[GGA-PBEsol] AgCuInSn (Pmn2₁, #31), shear strain of +2.4% between the [100] and [010] directions: density of states within about 0.2 eV of the Fermi energy = 0.358 states/eV per atom, strain-induced change in total energy = 1.165 meV/atom, shear stress = 0.720 GPa
[GGA-PBEsol] Ni₃PdSi₂ (P-3m1, #164), at p = 6 GPa: density of states within about 0.2 eV of the Fermi energy = 0.537 states/eV per atom
[GGA-PBE] C₄Hf₃Ti (Pmmm, #47), -2% isotropic strain within the (001) plane: density of states within about 0.2 eV of the Fermi energy = 0.136 states/eV per atom
[rev-vdW-DF2] HfSnTe₄ (P3m1, #156): density of states within about 0.2 eV of the Fermi energy = 0.381 states/eV per atom
[GGA-PBE] CrNiTe2 (P-3m1): density of states within about 0.2 eV of the Fermi energy = 0.634 states/eV per atom, ⟨v_F⟩ = 3.918 10⁵ m/s, spin polarization around the Fermi energy = 36.05 %, largest local spin magnetic moment μ_spin = 2.652 μB
[rVV10] PtSe₄Sn (P-3m1, #164), +0.75% isotropic strain within the (0001) plane: density of states within about 0.2 eV of the Fermi energy = 0.202 states/eV per atom, strain-induced change in total energy = 0.928 meV/atom, ⟨σ_∥⟩ (tension positive) = 0.809 GPa
[GGA-PBE] hcp Sc (P63/mmc): density of states within about 0.2 eV of the Fermi energy = 2.005 states/eV per atom, ⟨v_F⟩ = 2.318 10⁵ m/s, isotropically averaged Drude plasma energy = 3.771 eV, ħω_p,ab = 3.089 eV, Drude plasma frequency for light polarized along c = 4.856 eV, mean ρ_0 × λ over crystal directions = 9.033 10⁻¹⁶ Ω m²
[GGA-PBEsol] CoPdSi2 (P21), +1% biaxial strain in the (001) plane: density of states within about 0.2 eV of the Fermi energy = 0.422 states/eV per atom, strain-induced change in total energy = 1.744 meV/atom, ⟨σ_∥⟩ (tension positive) = 2.273 GPa
[GGA-PBEsol] N₂TiZr (R-3m, #166): density of states within about 0.2 eV of the Fermi energy = 0.388 states/eV per atom
[GGA-PBE] GeSiTaTi (Cm, #8), shear strain of +3.6% between the [001] and [010] directions: density of states within about 0.2 eV of the Fermi energy = 0.499 states/eV per atom, ⟨v_F⟩ = 4.352 10⁵ m/s, strain-induced change in total energy = 3.623 meV/atom, shear stress = 1.942 GPa
[GGA-PBEsol] S₄TiV, two-dimensional structure: density of states within about 0.2 eV of the Fermi energy = 0.549 states/eV per atom, spin polarization around the Fermi energy = 8.63 %, largest local spin magnetic moment μ_spin = 0.163 μB
[GGA-PBE] MgPb (P4/mmm), +3.6% biaxial strain in the (001) plane: density of states within about 0.2 eV of the Fermi energy = 0.454 states/eV per atom, ⟨v_F⟩ = 11.91 10⁵ m/s, ⟨σ_∥⟩ (tension positive) = 0.832 GPa
[RPBE] AlCoPt₂ (P3m1, #156), at p = 10 GPa: density of states within about 0.2 eV of the Fermi energy = 0.962 states/eV per atom, ⟨v_F⟩ = 3.093 10⁵ m/s, spin polarization around the Fermi energy = -39.48 %, largest local spin magnetic moment μ_spin = 1.176 μB
[MS2] MoReS₄, two-dimensional structure: density of states within about 0.2 eV of the Fermi energy = 0.540 states/eV per atom
[WC] Co₅Cu (P-62m, #189), +1.2% [1-100] uniaxial strain: density of states within about 0.2 eV of the Fermi energy = 0.740 states/eV per atom, spin polarization around the Fermi energy = -57.83 %, largest local spin magnetic moment μ_spin = 1.646 μB
[LDA] ReSSe, sheet: density of states within about 0.2 eV of the Fermi energy = 0.489 states/eV per atom, in-plane ⟨Y_2D⟩ = 135.4 N/m